We ran PBEsol (partly with r2SCAN force constants) + T-matrix and Boltzmann transport on Bi on Ga's site in beta-Ga2O3 [C2/m] (octahedral Ga site, neutral, 1e20 defects/cm³) (remark: the same calculation in r2SCAN missed its lab check) and found that its average phonon-defect scattering rate at 1.5 THz is 150 ns⁻¹, its average phonon-defect scattering rate at 2 THz is 120 ns⁻¹, its average phonon-defect scattering rate at 3 THz is 110 ns⁻¹, its average phonon-defect scattering rate at 4 THz is 71 ns⁻¹ and its average phonon-defect scattering rate at 6 THz is 79 ns⁻¹.
When interstitial Pt in 3C-SiC [F-43m] (charge +2, no free-carrier scattering, 1e20 defects/cm³) is calculated with HSE06 (partly with r2SCAN force constants) + T-matrix and Boltzmann transport (remark: the same calculation in r2SCAN missed its lab check on dopants that give free carriers; the defect's scattering is probably a little low; from a small supercell, whose images affect the defect strongly), the average phonon-defect scattering rate at 2 THz is 10 ns⁻¹, the average phonon-defect scattering rate at 3 THz is 430 ns⁻¹, the average phonon-defect scattering rate at 4 THz is 260 ns⁻¹, the average phonon-defect scattering rate at 6 THz is 77 ns⁻¹, the average phonon-defect scattering rate at 8 THz is 170 ns⁻¹ and the average phonon-defect scattering rate at 12 THz is 150 ns⁻¹.
When Fe incorporated on the In sublattice (Fe(In)) in bixbyite In2O3 [Ia-3] (indium site with S6 site symmetry, charge +1, 4 unpaired electrons, no scattering by free carriers, 1e20 defects per cm³) is calculated with r2SCAN + T-matrix and Boltzmann transport (remark: this method missed its lab check on dopants that give free carriers; the defect's scattering is probably a little low; leaves out scattering by the defect's spin or reorientation; the change in the bonds probably reaches beyond the atoms calculated), the average phonon-defect scattering rate at 0.5 THz is 0.029 ns⁻¹, the average phonon-defect scattering rate at 1 THz is 0.42 ns⁻¹, the average phonon-defect scattering rate at 1.5 THz is 1.9 ns⁻¹, the average phonon-defect scattering rate at 2 THz is 6.1 ns⁻¹, the average phonon-defect scattering rate at 3 THz is 48 ns⁻¹ and the average phonon-defect scattering rate at 4 THz is 63 ns⁻¹.
We ran HSE06 (partly with r2SCAN force constants) + T-matrix and Boltzmann transport on Mn incorporated on the Ga sublattice (Mn(Ga)) in GaInO4Zn [R3m] (chemically ordered model, uncharged defects at 1E20/cm³, 4 unpaired e⁻ per defect) (remark: the same calculation in r2SCAN missed its lab check; leaves out scattering by the defect's spin or reorientation; the real, disordered material conducts heat much less well) and found that its average phonon-defect scattering rate at 0.5 THz is 0.0025 ns⁻¹, its average phonon-defect scattering rate at 1 THz is 0.034 ns⁻¹, its average phonon-defect scattering rate at 1.5 THz is 0.17 ns⁻¹, its average phonon-defect scattering rate at 2 THz is 0.53 ns⁻¹, its average phonon-defect scattering rate at 3 THz is 12 ns⁻¹ and its average phonon-defect scattering rate at 4 THz is 7.4 ns⁻¹.